First-principles data

1. ScCuPbSeS2 [Cmcm]: r²SCAN shifted to the HSE06 gap index of refraction for a-polarized light (589 nm) 3.65, n (E ∥ b, λ = 589 nm) 3.46, refractive index n in the crystallographic c direction at λ = 589 nm 3.52
2. Mn2Ca3SrO8 [P4mm]: r²SCAN+U shifted to the HSE06 gap refractive index at 589 nm (E ⊥ c) 2.33, refractive index n in the crystallographic c direction at λ = 589 nm 2.32
3. TlCaO2Br [P21/m]: r²SCAN shifted to the HSE06 gap n (E ∥ b, λ = 589 nm) 1.90, index of refraction at 16° to the a-axis for a wavelength of 589 nm 1.98, refractive index at 589 nm at 17° to the c axis 2.09
4. double perovskite IrLa2LiO6: r²SCAN shifted to the HSE06 gap index of refraction at 61° to the a-axis for a wavelength of 589 nm 2.25, refractive index at 589 nm at 27° to the c axis 2.12, n (E ∥ b, λ = 589 nm) 2.81
5. Li2CrO4·2H2O [P2_12_12_1]: r²SCAN shifted to the HSE06 gap index of refraction for a-polarized light (589 nm) 1.84, n (E ∥ b, λ = 589 nm) 1.88, refractive index n in the crystallographic c direction at λ = 589 nm 1.87
6. CuSb6O8(SO4)2 [P-1]: r²SCAN+rVV10 shifted to the HSE06 gap refractive index n at 42° from [010] (λ = 589 nm) 1.97, refractive index at 589 nm at 42° to the c axis 2.04, index of refraction at 43° to the a-axis for a wavelength of 589 nm 2.11
7. cesium triiodide [Pnma]: r²SCAN+rVV10 shifted to the HSE06 gap index of refraction for a-polarized light (589 nm) 3.01, n (E ∥ b, λ = 589 nm) 1.84, refractive index n in the crystallographic c direction at λ = 589 nm 2.70
8. SrMn(SeO3)2 [P21/c]: r²SCAN+U shifted to the HSE06 gap n (E ∥ b, λ = 589 nm) 1.81, refractive index at 589 nm at 51° to the c axis 1.81, index of refraction at 30° to the a-axis for a wavelength of 589 nm 1.83